DFT results

Crystal  Space group  System  Method  Remark  Result  lab value
CdCs2SeSO6  R3m, rhombohedral  at 4.5 GPa  DFT (LDA)  -  reciprocal of the direction-averaged inverse hole effective mass 1.954 m0  -
HfSiC2  P63mc  -  LAK  -  reciprocal of the direction-averaged inverse hole effective mass 1.202 m0  -
TiAlSnLaO6  F-43m, cubic  under uniaxial strain of -1.2% in the [001] direction  DFT-PBEsol  doubtful  reciprocal of the direction-averaged inverse hole effective mass 0.602 m0  -
Zr2BiKO6  P4/mmm, tetragonal  -  DFT (LDA)  doubtful  reciprocal of the direction-averaged inverse hole effective mass 1.710 m0  -
PbCdTe2  P3m1  -  DFT (LDA)  doubtful  reciprocal of the direction-averaged inverse hole effective mass 0.425 m0  -
La2CaSe4  I-42d, tetragonal  in the CaLa2S4 lattice  DFT-r2SCAN  -  reciprocal of the direction-averaged inverse hole effective mass 0.650 m0  -
α-Ge3N4  -  (0001)-plane biaxial strain: -1%  DFT (LDA)  -  reciprocal of the direction-averaged inverse hole effective mass 1.426 m0  -
K4SnS4  P-43m  +0.75% biaxial strain in the (001) plane  PBEsol+D3(BJ)  doubtful  reciprocal of the direction-averaged inverse hole effective mass 5.663 m0  -
MgCd2Zn3O6  C222  -1% biaxial strain in the (010) plane  DFT-PBE  -  reciprocal of the direction-averaged inverse hole effective mass 0.362 m0; strain energy 0.832 meV per atom; average in-plane normal stress (+ tensile, − compressive) -0.834 GPa  -
MgCdSn2O6  R3  +2% biaxial strain in the (0001) plane  DFT-PBEsol  doubtful  reciprocal of the direction-averaged inverse hole effective mass 2.220 m0  -
ScGaO3  Pm-3m  -  DFT-PBEsol  doubtful  reciprocal of the direction-averaged inverse hole effective mass 0.679 m0  -
InAl3N4  Pm-3m, cubic  -  SCAN  doubtful  reciprocal of the direction-averaged inverse hole effective mass 0.415 m0  -
MoWS4  P-6m2, hexagonal  -  DFT (LDA)  -  reciprocal of the direction-averaged inverse hole effective mass 0.667 m0  -
bronze-phase TiO2  -  (010)-plane biaxial strain: +1.2%  GFN1-xTB (tight binding)  -  reciprocal of the direction-averaged inverse hole effective mass 2.833 m0; strain energy 2.168 meV per atom; average in-plane normal stress (+ tensile, − compressive) 2.631 GPa  unstrained TiO2 (anatase, I41/amd): hole mass = 0.8 m_e
BiSH  P4/nmm, tetragonal  -  DFT-PBE  -  reciprocal of the direction-averaged inverse hole effective mass 0.491 m0  -
AlAgO2  R3m, rhombohedral  at 1.5 GPa  DFT-PBE  doubtful  reciprocal of the direction-averaged inverse hole effective mass 1.356 m0  -
TiSiC2  R3m  +1% biaxial strain in the (0001) plane  WC  -  reciprocal of the direction-averaged inverse hole effective mass 1.360 m0  -
AlIn3Cu4O8  C2/m, monoclinic  (001)-plane biaxial strain: +0.75%  vdW-DF-cx  doubtful  reciprocal of the direction-averaged inverse hole effective mass 3.986 m0  -
GaS  P6_3mc, hexagonal  shear strain of +3.38% between the [1-100] and [11-20] directions  optB88-vdW  -  reciprocal of the direction-averaged inverse hole effective mass 0.386 m0  -
MoWO4  P-6m2, hexagonal  -  DFT-PBE  -  reciprocal of the direction-averaged inverse hole effective mass 0.511 m0  -
ZrAl2BaO6  P4/mmm, tetragonal  -  DFT (LDA)  -  reciprocal of the direction-averaged inverse hole effective mass 0.800 m0  -
Zn2SiO4  I-42d  -1.5% biaxial strain in the (001) plane  DFT-PBE  doubtful  reciprocal of the direction-averaged inverse hole effective mass 3.187 m0  -
Al2InP3  P3m1, trigonal  -  DFT-PBEsol  -  reciprocal of the direction-averaged inverse hole effective mass 0.298 m0  -
LiF  Fm-3m, cubic  -  DFT-PBEsol  doubtful  reciprocal of the direction-averaged inverse hole effective mass 2.277 m0  -
NbTaN2  Imm2, orthorhombic  -  DFT-PBEsol  -  reciprocal of the direction-averaged inverse hole effective mass 0.156 m0; GH 259.8 GPa; VRH Young's modulus 625.1 GPa; Poisson's ratio (Hill) 0.203; isotropic aggregate VP 7.698 km/s  -
Li2InGaO4  C2/m  -  DFT-PBEsol  doubtful  reciprocal of the direction-averaged inverse hole effective mass 1.251 m0  -
CdPbS2  Cm, monoclinic  in the PbCdSe2 lattice  rev-vdW-DF2  -  reciprocal of the direction-averaged inverse hole effective mass 0.473 m0  -
AlInYN3  P2_1, monoclinic  -  LDA (VWN)  doubtful  reciprocal of the direction-averaged inverse hole effective mass 1.901 m0  -
H2ZnSO5  P-1  -2.4% biaxial strain in the (100) plane  PBEsol+D3(BJ)  doubtful: the differences between the cells may be largely numerical noise or rounding  reciprocal of the direction-averaged inverse hole effective mass 2.304 m0  -
ZrSiO4  Cmmm, orthorhombic  in the ZrGeO4 lattice  DFT-r2SCAN  -  reciprocal of the direction-averaged inverse hole effective mass 1.781 m0  -
As2Sb2S3Te2Se  -  free-standing 2D crystal  GLLB-SC  -  reciprocal of the direction-averaged inverse hole effective mass 0.274 m0  -
BeSeO4  I-4  on the lattice of BeSO4  DFT-PBEsol  doubtful  reciprocal of the direction-averaged inverse hole effective mass 2.472 m0  -